- ZrSiO4 with an amorphous structure, reaction Zr-O + NH3 → Zr-NH2 + H-O of one molecule with one Zr-O bond, mean from a sample of 3 typical bonds: r2SCAN+rVV10 (remark: barely checked against measurements; a learned potential made the glass; probably about 0.2 eV too low, to judge by coupled cluster on molecules; the search is unsure in glasses with a metal; at some sites the attacked bond doesn't fully break; at some sites it includes a lasting rearrangement of the glass) reaction barrier measured from the free molecule and the empty glass 2.02 eV
- Cl diffusion along the Σ17 (410)[001] symmetric tilt grain boundary in fcc Cu: PBEsol (remark: the same calculation in r2SCAN missed its lab check) Cl_Cu–V_Cu pair migration barrier along [001] 1.18 eV, Cl_Cu–V_Cu pair migration barrier along [1-40] 1.68 eV, energy barrier for Cl interstitial or interstitialcy migration along [1-40] 1.29 eV
- bare (0001)-oriented titanium surface, ordered monolayer of the carboxylic acid C7H6O2 (R-COOH → RCOO* + ½ H2, R = phenyl), 3.85 × 10¹⁴ molecules/cm², 2 per cell: r2SCAN+rVV10 on rev-vdW-DF2 geometries (remark: not checked against measurements; r2SCAN+rVV10's magnetism here may be an artefact) work function of the surface without the monolayer 4.62 eV
- pristine hexagonal La2O3(0001), band of the rock of CH3 bonded to N (mixed with the skeletal bend at N bonded to two C and two La; the 4th highest in wavenumber of 4 such; one mode per cell) at the reacting site after the step SiMe3(NMe2) → SiMe3* + NMe2*, 1.2 nm² surface cell: PBEsol (remark: such values missed their lab check in r2SCAN+rVV10; the product may have lower forms) harmonic frequency 489 cm⁻¹
- silicon-I, N interstitial adjacent to C at a substitutional site, M_tot = 1 μ_B at q = 0, M_tot = 0 μ_B at q = -1: r2SCAN (remark: such energies were too low in their lab check) Franck-Condon photoionization energy for electron release from charge -1 0.20 eV, vertical emission energy for radiative capture of a hole by the defect in charge state -1 0.57 eV
- reaction Co(Me-amd)2* + H* → Co(Me-amd)* + HMe-amd* on Si-terminated CoSi2(111) precovered with 8.1 H per nm², 1.49 nm² cell, HMe-amd: N,N'-dimethylacetamidine, Me-amd: N,N'-dimethylacetamidinate: r2SCAN+rVV10//rev-vdW-DF2 (remark: the same calculation in rev-vdW-DF2 missed its lab check on clean surfaces' barriers; the layer has a lower arrangement that the search missed; the clean surface's cell may differ in width) TS energy shift, covered minus clean surface, gas-referenced 0.36 eV
- YAG (Y3Al5O12) (Ia-3d), Sr on Al's site, on the 16a site with 6 O neighbours at a mean 1.92 Å, in the growth that favours it most, with chemical potentials relative to the elements of -5.14 eV for Sr and -6.85 eV for Al: r2SCAN with HSE06 band edges + a polaron self-interaction correction (remark: not converged with the cell's size; not checked against measurements) formation energy E_f of the defect with charge 0 for a Fermi level at the top of the valence band 4.03 eV
- 3-atom Nb cluster on hydroxylated α-Al2O3(0001), with 15.3 bridging OH per nm², most stable structure located, not reacted with the substrate: r2SCAN+rVV10 (remark: this method missed its lab check; may include a change of the surface itself; rests on an intact structure that is metastable against reacting with the surface) binding energy per atom relative to isolated adatoms (positive = bound) 1.75 eV, adatom detachment energy (one atom, final state an isolated adatom) 2.57 eV, E/atom above the bulk metal 3.54 eV, E_bind per atom, free-atom reference (positive = stable) 3.22 eV
- the reaction Ru(hfac)2(CO)2(g) + 7/9 (CH3)3CNH2(g) → Ru(s) + 4 CF3CHO(g) + 13/9 CH3CCH(g) + 7/9 HCN(g) + 2 CO(g), hfac: hexafluoroacetylacetonate: optB88-vdW//rev-vdW-DF2 (remark: this method missed its lab check, putting depositions too far uphill) electronic energy of reaction 9.05 eV, Gibbs free energy change at 200 °C for gaseous reactants and products each at 1 bar 2.78 eV, Gibbs free energy change at 300 °C for gaseous reactants and products each at 1 bar 1.60 eV, Gibbs free energy change at 400 °C for gaseous reactants and products each at 1 bar 0.44 eV
- single Mn impurity in OSG (SiCOH) with a CH3/Si ratio of 1, q = +1, mean over supercells: HSE06 on r2SCAN geometries (remark: not checked against measurements; the glass is a bond-switching model) barrier to diffuse 10 Å from its lowest-energy site 0.98 eV
- CH3CC* → CH2CC* + H* on Al/Cu-terminated θ-CuAl2(101): optB88-vdW//rev-vdW-DF2 (remark: the same calculation in rev-vdW-DF2 missed its lab check) intrinsic activation energy of the surface step, from the adsorbed reactant 1.23 eV
- rhodium (Fm-3m, #225), random substitution of rhodium by bromine, defect-to-lattice-site ratio 2.9:100: PBEsol N(E_F) 1.2 states/(eV atom)
- hydroxylated (-111) surface of monoclinic ZrO2 with 4.5 bridging OH groups per nm², In atom (bonded to 3 C, and to O of the surface) of intact adsorbed InMe3, surface coverage 0.75 nm⁻²: r2SCAN ΔSCF on r2SCAN+rVV10 geometries (remark: its lab check passed, but had no case like this; its calibration, in a metal, may not carry over; a bond of the surface opens) In 3d5/2 binding energy (referenced to the vacuum level of the adsorbate-free surface, calibrated to one measured line) 448.49 eV
- wurtzite aluminum nitride, Al-site Fe, M_tot = 4 μ_B at q = +1, M_tot = 5 μ_B at q = 0: DD-r2SCAN ε(1+/0) − E_v 0.70 eV, E_c − ε(1+/0) 5.95 eV
- Ge4Se3S (P-1, #2), S-site P, atomically ordered alloy: DD-RSH-CAM (remark: may be too deep; this method missed its lab check) ε(0/1-) − E_v 0.24 eV, E_c − ε(0/1-) 1.18 eV
- the intermediate in the aqueous cleavage of the Si-O bond of Si(CH3)(OH)2-OSiH3 (a cluster model of a low-k organosilicate) by OH⁻, 1 further explicit water, etchant at 1 mol/L, associative path; at this point: adduct: ωB97M-V/SMD//B3LYP-D4 Si-O WBO (bond to leaving group) 0.50, partial charge on the central Si from IAO population analysis 1.77 e, q_IAO(leaving O) -1.05 e
- pentamolybdenum trisilicide (I4/mcm, #140), W5Si3-type crystal, [001] shear loading on (110), cell otherwise free to relax: RPBE (remark: the same calculation in r2SCAN missed its lab check) ideal shear strength (first maximum of the true stress) 15.6 GPa
- cobalt cluster (n = 6) on a bare monoclinic-phase WO3(001) substrate, not reacted with the substrate: HSE06+D3(BJ)//r2SCAN+rVV10 (remark: the same calculation in r2SCAN+rVV10 missed its lab check; may include a change of the surface itself; an atom lies within the surface; the program warned about an electronic state; the flat form isn't level) relative energy of the upright or heaped isomer with respect to the flat-lying isomer 0.31 eV
- amorphous In-Zn oxide (In:Zn = 1:2), O atom (neighbours Zn at 1.89 Å (which has 3 O), Zn at 1.96 Å (4 O), Zn at 2.00 Å (4 O), Zn at 2.05 Å (4 O); 3.11 Å from the defect) at an O vacancy (charge 0; the missing O was bonded to 2 In and 2 Zn; nearest metals In at 1.5 Å, Zn at 1.9 Å, Zn at 2.4 Å, In at 2.5 Å and Zn at 2.9 Å), 1 eV broadening, energy scale calibrated to ZnO's measured peak: r2SCAN with a full core hole (remark: not checked against measurements; a learned potential made the glass; includes a lasting rearrangement of the glass) O K-edge XAS peak cross-section (1st of 4 peaks) 0.88 Mb, maximum cross-section σ_max of O K-edge absorption peak 2 of 4 1.11 Mb, O K-edge absorption cross section at the 3rd of 4 peaks 0.47 Mb, σ_peak (O K-edge, peak 4 of 4) 0.38 Mb
- vacuum-separated HfO2 (101) slab containing 8 cation planes and constructed from the non-centrosymmetric orthorhombic structure (space group Pca2_1), polar c direction, ε_∥ = -1.5% (biaxial), both faces bare: r2SCAN+rVV10 (remark: not checked against measurements; it may have no barrier to the lower form; only metastable) mean nearest-neighbor cation–anion distance in cation layer 7 from the polarization's positive face 2.094 Å, mean nearest-neighbor cation–anion distance in cation layer 8 from the polarization's positive face 2.063 Å
- amorphous phase of In-Ga-Zn-O with 2:1:3 cation stoichiometry, Ga atom (bonded to 4 O; 3.78 Å from the defect) at interstitial H (charge +1; as a hydroxyl; nearest metals In at 2.7 Å, In at 2.8 Å, Zn at 2.8 Å, Zn at 2.8 Å and Ga at 3.1 Å): r2SCAN (remark: such values missed their lab check; a learned potential made the glass; includes a lasting rearrangement of the glass) ⁷¹Ga QCC (C_Q) 19.3 MHz, EFG tensor asymmetry 0.27
- CuAu-I ordered InGaAs2 (P-4m2), C on As's site next to C on As's site, In and Ga in alternate (001) planes (the real alloy is mostly random), charge +2, C1 symmetry, further mode above the host's phonon bands: the only one, largest on a Ga with 3 As as neighbours: r2SCAN harmonic vibrational frequency 275 cm⁻¹
- Al3Ir (P63/mmc, #194), vacant Ir site: r2SCAN + transition-state theory with r2SCAN vibrations (remark: this method missed its lab check on diffusion in compounds; its lowest form is Al vacancy plus Al on Ir's site; a lower path may exist; may depend on the cell's size; may not be converged with the cell's size; uses lower magnetic states in which it wasn't relaxed; the crystal distorts easily, so it may depend on the cell) log10 of the basal-plane defect diffusion coefficient in cm²/s at 300 °C -30.7
- cleavage of hydrogen from surface-bound Ni(CH2CHCH2)2, with Ni(CH2CHCH2)(CH2CHCH) and H both staying adsorbed, on NiAl(100) terminated by aluminum: rev-vdW-DF2 (remark: this method missed its lab check) intrinsic activation energy of the surface step, from the adsorbed reactant 0.75 eV, TS energy vs. gas-phase reactant -2.95 eV
- C_i near the SiO2/4H-SiC(0001) and (000-1) interfaces (structure model 3), 1.5 Å deep in the 4H-SiC from interface 1, Si face (0001) in contact with SiO2, bonds to 2 C + 1 Si in charge state +2, to 1 C + 3 Si in charge state -2: HSE06 (remark: one site in one model; its depth differs with its charge) net spin moment of the cell at charge -1 1 μ_B, shortest interatomic distance from the C atom to a bonded neighbor, C, charge state -1 1.483 Å, atomic charge of C in the intrinsic atomic orbital basis, charge state -1 -0.70 e, largest atomic Hirshfeld spin population, on C, charge state -1 0.51 μ_B
- wurtzite gallium nitride, vacant N site adjacent to Ga-site Zn, charge +1, spin 1/2, about Cs symmetry, nucleus: Zn with 3 N at 1.95 to 1.96 Å, part of the defect, 3.5 Å from the atom with the most spin: DD-PBE0 on HSE06 geometries (remark: this charge is never the stable one) eQV_zz/h (⁶⁷Zn) 65.9 MHz, integrated spin magnetization in the atom's Voronoi volume 0.088 electrons
- amorphous In-Ga oxide (In:Ga = 1:2), Ga atom (neighbours O at 1.86, 1.88, 1.89 and 1.89 Å; H at 2.06 Å; nearest metal Ga at 3.13 Å; 2.06 Å from the defect) at an O vacancy with one H 3.7 Å away (charge 0; as H on metal; the missing O was bonded to 3 Ga; the metals nearest to the vacant site are Ga at 1.8 Å, Ga at 1.9 Å, In at 2.7 Å, Ga at 2.9 Å and Ga at 3.8 Å): LAK on r2SCAN geometries (remark: a learned potential made the glass; this form is never the stable one in HSE06) N_s↑ − N_s↓ in the atom's PAW sphere 0.009 electrons, p component of the local spin magnetization in the PAW sphere 0.009 electrons, n_d↑ − n_d↓ in the atom's PAW sphere 0.001 electrons
- β-phase Ga2O3 (010) facet with a hydroxyl layer of 5.8 terminally bound and 5.8 bridge-bonded OH per nm², C atom (in CHO2; bonded to H and 2 O) of reacted HCOOH (split into CHO2 (on Ga) and H (on O)), surface coverage 0.73 nm⁻²: r2SCAN on r2SCAN+rVV10 geometries (remark: other products may be lower) net Bader charge of the carbon atom in the ground state 1.68 e
- indium phosphide (P63mc, #186), hexagonal wurtzite, shear plane (0001), shear direction [2-1-10], cell otherwise free to deform: RPBE true (Cauchy) shear stress when sheared by 21% 4.46 GPa, true (Cauchy) shear stress when sheared by 24.5% 4.85 GPa, true (Cauchy) shear stress when sheared by 28% 5.08 GPa, true (Cauchy) shear stress when sheared by 30.1% 5.13 GPa, true (Cauchy) shear stress when sheared by 31.5% 5.11 GPa, true (Cauchy) shear stress when sheared by 33.2% 5.02 GPa
- heavily silicon-doped GaAlAs2 (P-4m2) with 12.5% aluminum-site substitution (1.4×10²¹ cm⁻³), atomically ordered alloy, neutral dopants on a regular lattice, r2SCAN cell of the dopant-free crystal, SOC off: HSE06 on r2SCAN geometries (remark: not checked against measurements) folding-corrected band slope dE/dk at the Fermi surface relative to the undoped band's 0.98, unfolded spectral weight at the Fermi level 88 %, relative Si weight in the band's Fermi-surface states 5.9 %, host band weight on the substitution site before doping (at the Fermi surface) 1.4 %
- amorphous gallium-zinc oxide (1:5 Ga:Zn), Zn atom (with a share of the trapped electrons; neighbours O at 1.97, 1.98 and 2.16 Å; nearest metal Zn at 2.48 Å; 1.66 Å from the defect) at an O vacancy holding one H (charge -1; as H on metal; the missing O was bonded to 4 Zn; nearest metals Zn at 1.6 Å, Zn at 1.7 Å, Zn at 1.7 Å, Zn at 2.2 Å and Zn at 3.5 Å): LAK on r2SCAN geometries (remark: such values missed their lab check; a learned potential made the glass; metals trap two of the electrons, and in HSE06 such forms are almost never as stable as charge +1) zinc-67 quadrupolar coupling C_Q 20.4 MHz, EFG tensor asymmetry 0.83
- Ce_Mg-doped MgZnO2 (Pmc21) at 12.5% site fraction, 2.6×10²¹ Ce/cm³, atomically ordered alloy, neutral dopants on a regular lattice, r2SCAN cell of the dopant-free crystal, SOC off: HSE06 on r2SCAN geometries (remark: not checked against measurements) ΔE_V on doping (host-core aligned) -0.128 eV, spectral weight retained by the valence band edge 87 %, Ce character of the VBM 0.4 %, ΔE_CBM (doped minus undoped, host cores aligned) -0.278 eV, unfolded weight at the conduction band edge E_c 91 %, projection of the CBM state onto Ce 4.4 %